We ran DFT-r2SCAN on orthorhombic Cu3Sb2 in Ibam and found that its imaginary dielectric function ε_2 (interband only) at 3 eV is 14 and its imaginary dielectric function ε_2 (interband only) at 5 eV is 6.1.
When hexagonal AmZn5 in P6/mmm is calculated with DFT-r2SCAN, the imaginary dielectric function ε_2 (interband only) at 0.5 eV is 63, the imaginary dielectric function ε_2 (interband only) at 0.75 eV is 66, the imaginary dielectric function ε_2 (interband only) at 1 eV is 46, the imaginary dielectric function ε_2 (interband only) at 1.25 eV is 28, the imaginary dielectric function ε_2 (interband only) at 1.5 eV is 21 and the imaginary dielectric function ε_2 (interband only) at 2 eV is 22.
We ran DFT-r2SCAN on monoclinic Sc3Ru2Si4 in C2/m and found that its imaginary dielectric function ε_2 (interband only) at 0.5 eV is 47, its imaginary dielectric function ε_2 (interband only) at 0.75 eV is 41, its imaginary dielectric function ε_2 (interband only) at 1 eV is 30, its imaginary dielectric function ε_2 (interband only) at 1.25 eV is 27, its imaginary dielectric function ε_2 (interband only) at 1.5 eV is 22 and its imaginary dielectric function ε_2 (interband only) at 2 eV is 17.
We ran DFT-r2SCAN on orthorhombic Hf4AuAl3 in Pmm2 and found that its imaginary dielectric function ε_2 (interband only) at 0.5 eV is 53, its imaginary dielectric function ε_2 (interband only) at 0.75 eV is 37, its imaginary dielectric function ε_2 (interband only) at 1 eV is 21, its imaginary dielectric function ε_2 (interband only) at 1.25 eV is 17, its imaginary dielectric function ε_2 (interband only) at 1.5 eV is 17 and its imaginary dielectric function ε_2 (interband only) at 2 eV is 16.
We ran DFT-r2SCAN on cubic TaNi4Ag in F-43m and found that its imaginary dielectric function ε_2 (interband only) at 0.5 eV is 118, its imaginary dielectric function ε_2 (interband only) at 0.75 eV is 85, its imaginary dielectric function ε_2 (interband only) at 1 eV is 47, its imaginary dielectric function ε_2 (interband only) at 1.25 eV is 49, its imaginary dielectric function ε_2 (interband only) at 1.5 eV is 40 and its imaginary dielectric function ε_2 (interband only) at 2 eV is 20.
We ran DFT-r2SCAN on orthorhombic La2Cu3Ge in Fmmm and found that its imaginary dielectric function ε_2 (interband only) at 3 eV is 9.0 and its imaginary dielectric function ε_2 (interband only) at 5 eV is 7.9.
We ran DFT-r2SCAN on tetragonal ScZrSb in I4/mmm and found that its imaginary dielectric function ε_2 (interband only) at 3 eV is 13 and its imaginary dielectric function ε_2 (interband only) at 5 eV is 9.4.
We ran r2SCAN+U on tetragonal BaLaMn2O5 in P4/mmm and found that its imaginary dielectric function ε_2 (interband only) at 0.5 eV is 0.00, its imaginary dielectric function ε_2 (interband only) at 0.75 eV is 0.00, its imaginary dielectric function ε_2 (interband only) at 1 eV is 0.02, its imaginary dielectric function ε_2 (interband only) at 1.25 eV is 0.27, its imaginary dielectric function ε_2 (interband only) at 1.5 eV is 0.18 and its imaginary dielectric function ε_2 (interband only) at 2 eV is 0.15.
When SrAu2Zn3 in P6/mmm is calculated with DFT-r2SCAN, the imaginary dielectric function ε_2 (interband only) at 0.5 eV is 95, the imaginary dielectric function ε_2 (interband only) at 0.75 eV is 38, the imaginary dielectric function ε_2 (interband only) at 1 eV is 24, the imaginary dielectric function ε_2 (interband only) at 1.25 eV is 15, the imaginary dielectric function ε_2 (interband only) at 1.5 eV is 14 and the imaginary dielectric function ε_2 (interband only) at 2 eV is 11.
We ran DFT-r2SCAN on tetragonal Co2MnIn in P4/mmm and found that its imaginary dielectric function ε_2 (interband only) at 3 eV is 19 and its imaginary dielectric function ε_2 (interband only) at 5 eV is 8.7.
When tetragonal PrAg2Ge2 in I4/mmm is calculated with DFT-r2SCAN, the imaginary dielectric function ε_2 (interband only) at 3 eV is 13 and the imaginary dielectric function ε_2 (interband only) at 5 eV is 9.6.
We ran DFT-r2SCAN on cubic HfZrFeIr in F-43m and found that its imaginary dielectric function ε_2 (interband only) at 3 eV is 16 and its imaginary dielectric function ε_2 (interband only) at 5 eV is 12.
We ran DFT-r2SCAN on Pt5SnP in P4/mmm and found that its imaginary dielectric function ε_2 (interband only) at 3 eV is 19 and its imaginary dielectric function ε_2 (interband only) at 5 eV is 7.6.
We ran DFT-r2SCAN on MgZn2-type KAu2 and found that its imaginary dielectric function ε_2 (interband only) at 0.5 eV is 37, its imaginary dielectric function ε_2 (interband only) at 0.75 eV is 10, its imaginary dielectric function ε_2 (interband only) at 1 eV is 5.7, its imaginary dielectric function ε_2 (interband only) at 1.25 eV is 6.9, its imaginary dielectric function ε_2 (interband only) at 1.5 eV is 12 and its imaginary dielectric function ε_2 (interband only) at 2 eV is 6.0.
When tetragonal LaIrAuGe2 in P4/nmm is calculated with DFT-r2SCAN, the imaginary dielectric function ε_2 (interband only) at 3 eV is 11 and the imaginary dielectric function ε_2 (interband only) at 5 eV is 8.3.
When orthorhombic Ta3FeB7 in Cmcm is calculated with DFT-r2SCAN, the imaginary dielectric function ε_2 (interband only) at 0.5 eV is 83, the imaginary dielectric function ε_2 (interband only) at 0.75 eV is 70, the imaginary dielectric function ε_2 (interband only) at 1 eV is 61, the imaginary dielectric function ε_2 (interband only) at 1.25 eV is 47, the imaginary dielectric function ε_2 (interband only) at 1.5 eV is 38 and the imaginary dielectric function ε_2 (interband only) at 2 eV is 26.